Simulation summary

a Σ5(210) CSL boundary in Cu decorated with C at interstice no. 1 was studied in r2SCAN (our DFT code, on a learned potential's structure, mesh ang: 32), where its segregation energy per point defect equals -0.8 eV. Within DFT (r2SCAN), a Σ5(310) CSL boundary in Co decorated with B at interstice no. 1 is found to have a segregation energy per point defect of -2.23 eV, a γGB of -0.47 J/m2 and an excess volume of 0.266 angstrom. Within RPA (VASP, free layers: 2, layers: 4), O on Fe(110) under +2% strain is found to have an O adsorption energy at 1/4 ML coverage of -3.14 eV and an adsorption energy of oxygen on increasing the coverage from 1/4 to 1/2 ML of -2.34 eV. Within ωB97M-V (Psi4, def2-TZVPD, basis: jun-cc-pV(Q+d)Z), F3Si-OCH3 is found to have a reaction energy with an F atom of -1.645 eV. Within CCSD(T) at the basis limit, the insertion of AlCl into H3Si-SiH2OH is found to have a barrier to insertion of 96.13 kJ mol⁻¹, a reaction energy ΔE of -61.36 kJ mol⁻¹ and a ΔEST of the inserting species of 290.86 kJ mol⁻¹. Within HSE06 (our DFT code, free layers: 2, k points: 12, layers: 4), O* on the Ru(0001)-supported Pd monolayer with +3% applied strain is found to have an O adsorption energy at 1/4 ML coverage of -0.46 eV and an adsorbate-induced work function change at 1/4 ML of 1.1 eV. an O adlayer on a monolayer Rh film on the Ag(111) substrate was studied in RPA (VASP, k points: 12), where its O adsorption energy at 1/4 ML coverage equals -2.69 eV. boron replacing silicon at site 4, surrounded by 3 Ti, 2 Ge and 2 Si, in an amorphous Ti0.50(Si,Ge)0.50 film contacting Si0.5Ge0.5 (sample 4) was studied in r2SCAN (VASP, relaxed, k points: 4), where its E_seg relative to the bulk equals -0.45 eV, its electron barrier height shift equals -0.037 eV and its volume expansion caused by the dopant equals -2.73 Å³. the insertion of GaH into the FH2Si–NH2 bond was studied in ωB97M-V (Psi4), where its barrier to insertion equals 73.56 kJ mol⁻¹. Within r2SCAN (our DFT code, unrelaxed, k points: 3), Al for Si in plane 4 (site 3, with 4 Si as neighbours) at a contact of amorphous Ti0.50Si0.50 on Si, wide sample 3 is found to have an E_seg relative to the bulk of -0.83 eV and an electron barrier height shift of 0.283 eV. Within r2SCAN (our DFT code, four layers), O* on the Pd(111)-supported Pt monolayer with +2% applied strain is found to have an oxygen adsorption energy for the coverage step from 1/2 to 1 ML of 0.29 eV. a Σ = 5 (210) copper grain boundary modeled in a 2-fold cell with phosphorus segregated to the tight substitutional site was studied in r2SCAN (VASP, on a learned potential's structure, cutoff ev: 450, mesh ang: 32), where its segregation energy per point defect equals -0.97 eV and its γGB equals 0.47 J/m2. Within LDA (CP2K, on a learned potential's structure, f shell: True), a Σ7(123) grain boundary in Ir (structure 2) with Si at interstitial site 3 is found to have a specific GB resistivity γ of 0.748 fΩ m². O on Mo(110) under +2.1% strain was studied in the mean of r2SCAN and BEEF-vdW, where its O adsorption energy at 1/4 ML coverage equals -4.31 eV, its adsorption energy of oxygen on increasing the coverage from 1/4 to 1/2 ML equals -4.02 eV, its oxygen adsorption energy for the coverage step from 1/2 to 1 ML equals -3.50 eV, its perpendicular O–substrate stretch at θ = 1/4 ML equals 467 1/cm and its energy change on swapping the surface and subsurface layers under oxygen equals 0.00 eV per atom. Within DFT (r2SCAN), a Σ5(210) grain boundary in Ir with O in hole 1 is found to have a segregation energy per point defect of -1.54 eV, a γGB of 0.13 J/m2, an excess volume of 0.749 angstrom and a specific GB resistivity γ of 0.672 fΩ m². Within r2SCAN (VASP, free layers: 2, k points: 12, layers: 4, spin orbit: False), O* on the Pt(111)-supported Re monolayer with -3.7% applied strain is found to have an O adsorption energy at 1/4 ML coverage of -3.25 eV and a perpendicular O–substrate stretch at θ = 1/4 ML of 572 1/cm. an amorphous Ti0.62Si0.38 contact on Si (sample 1) with As in place of the Si atom at site 8 in the film (adjacent to 6 Ti and 2 Si) was studied in HSE06 (VASP, unrelaxed, k points: 2), where its E_seg relative to the bulk equals -0.76 eV and its electron barrier height shift equals -0.095 eV. the Ru (10-12) grain boundary was studied in LDA (VASP, on a learned potential's structure, mesh ang: 32), where its γGB equals 1.10 J/m2. Within r2SCAN (VASP, on a learned potential's structure, mesh ang: 32), a Σ3(112) grain boundary in Ir with B in hole 1 and S for its roomy atom and Si for its tight atom is found to have a segregation energy per point defect of -1.28 eV and a γGB of -2.45 J/m2. Within r2SCAN (VASP, relaxed, k points: 4, spin orbit: False), a-Ti0.50Si0.50/Si interface model 11 with Ga_Si in plane 4 (site 1, 4 Si in the first shell) is found to have an E_seg relative to the bulk of -0.87 eV, an electron barrier height shift of 0.414 eV and a volume expansion caused by the dopant of 1.23 Å³. Within r2SCAN (VASP, unrelaxed), Se for Si in the film (site 6, with 7 Ti and 2 Si as neighbours) at a contact of amorphous Ti0.50Si0.50 on Si, wide sample 3 is found to have an E_seg relative to the bulk of -1.32 eV and an electron barrier height shift of -0.005 eV. Within the mean of r2SCAN and BEEF-vdW, oxygen on Ir(111) at +4.5% strain is found to have an O adsorption energy at 1/4 ML coverage of -2.06 eV, an adsorbate-induced work function change at 1/4 ML of -0.03 eV, a perpendicular O–substrate stretch at θ = 1/4 ML of 397 1/cm and an energy change on swapping the surface and subsurface layers under oxygen of 0.00 eV per atom. P for Ge in plane 1 (site 7, with 3 Ti, 1 Ge and 2 Si as neighbours) at a contact of amorphous Ti0.50(Si,Ge)0.50 on Si0.5Ge0.5, wide sample 2 was studied in HSE06+SOC, where its E_seg relative to the bulk equals -1.15 eV and its electron barrier height shift equals -0.041 eV. a-Pt0.50Si0.50/Si interface model 3 with P_Si in plane 4 (site 1, 4 Si in the first shell) was studied in DFT (r2SCAN), where its volume expansion caused by the dopant equals -0.358 Å³, its residual energy after dopant removal equals 0.00018 eV and its abs(ΔV) remaining after removal of the dopant equals 0.11 Å³. a co-doped Σ3(112) W grain boundary in a 3-fold cell, with interstice 1 occupied by F, interstice 3 by Si and the tight-site W atom replaced by S was studied in r2SCAN (our DFT code, on a learned potential's structure, mesh ang: 24), where its segregation energy per point defect equals -0.23 eV. the O-decorated Ru (10-13) grain boundary (interstitial site 1 + tight substitutional site) was studied in LDA (SIESTA, on a learned potential's structure, basis: double-ζ polarised, grid ry: 400, mesh ang: 28, reach ang: 12, transmission mesh ang: 130), where its specific GB resistivity γ equals 0.616 fΩ m². Ge migration along the Si¹⁺–Si¹⁺–O path at the Si(110)/SiO2 interface (model D, entry 15, d(Si–Si) = 2.33 Å, ∠Si–O–Si = 128°) was studied in HSE06 (CP2K, on a learned potential's structure), where its final-state energy relative to the initial state of the hop equals 0.840 eV. a Σ17(223) grain boundary in Ir with H in hole 2 and C in hole 3 and N for its roomy atom and P for its tight atom was studied in r2SCAN (VASP, on a learned potential's structure, cutoff ev: 450, mesh ang: 32), where its segregation energy per point defect equals -1.09 eV. Al substituting for Si in atomic plane 5 of the interface between amorphous Ti0.33(Si,Ge)0.67 and Si0.5Ge0.5 (site 1, coordinated by 1 Ge and 3 Si, sample 4) was studied in r2SCAN (VASP, unrelaxed, k points: 4), where its E_seg relative to the bulk equals -0.16 eV and its electron barrier height shift equals 0.897 eV. Sb for Ge in plane 3 (site 1, with 4 Ge as neighbours) at a contact of amorphous Ti0.50Ge0.50 on Ge, sample 2 was studied in DFT (r2SCAN), where its volume expansion caused by the dopant equals 10.6 Å³, its residual energy after dopant removal equals 0.0010 eV and its abs(ΔV) remaining after removal of the dopant equals 0.13 Å³. a Σ9(114) coincidence-site-lattice boundary in molybdenum hosting carbon in interstitial cavity no. 1 was studied in r2SCAN (CP2K, on a learned potential's structure, mesh ang: 28, transmission mesh ang: 130), where its specific GB resistivity γ equals 1.024 fΩ m². an amorphous Ti0.50Si0.50 contact on Si (sample 1) with S in place of the Si atom at site 9 in the film (adjacent to 6 Ti and 3 Si) was studied in DFT (r2SCAN), where its volume expansion caused by the dopant equals 2.11 Å³, its residual energy after dopant removal equals 0.00031 eV and its abs(ΔV) remaining after removal of the dopant equals 0.047 Å³.